Calculated properties

formula  system  theory  remark  initial-state O 1s binding-energy shift (relative to its element's mean in the defect-free film) [eV]  initial-state O 1s binding-energy shift (relative to the same atom without the defect) [eV]
low-density amorphous structure of InGaZnO4 at 5.53 grams per cubic centimetre  O atom (bonded to 2 Ga and 1 Zn; to 1 In, 2 Ga and 1 Zn without the defect; 3.38 Å from the defect) at interstitial H (charge -1; as H on metal; nearest metals In at 2.0 Å, In at 2.0 Å, Zn at 2.4 Å, Zn at 2.9 Å and In at 3.1 Å)  DFT-r2SCAN  not checked against measurements; a learned potential made the glass; usually not the lowest form at this charge; without the cell's charged background, about 0.2 eV higher per unit of positive charge; with the core hole its sign may differ  -0.19  -0.13